formula  functional  remark  result
cubic Si(111)/CrVO4-type InVO₄(010) heterostructure  r2SCAN+rVV10 with HSE06 band edges  -  VBO (Si relative to InVO₄) 2.52 eV; CBO (Si relative to InVO₄) -1.01 eV
cubic AlAs(110)/tetragonal AlInAs₂(100) [zincblende (110)] heterostructure, coincidence cell 3  r2SCAN+rVV10 with HSE06 band edges  this method missed its lab check  VBO (AlAs relative to AlInAs₂) -0.47 eV; CBO (AlAs relative to AlInAs₂) 0.11 eV
tetragonal AlInAs₂(100) [zincblende (110)]/monoclinic As₂Te₃(201) heterostructure  r2SCAN+rVV10 with HSE06 band edges  -  VBO (AlInAs₂ relative to As₂Te₃) -0.37 eV; CBO (AlInAs₂ relative to As₂Te₃) 0.36 eV
Pbca PdS2(001) on Pm-3m CsPbCl3(100)  r2SCAN+rVV10 with HSE06 band edges  -  VBO (PdS₂ relative to CsPbCl₃) -0.53 eV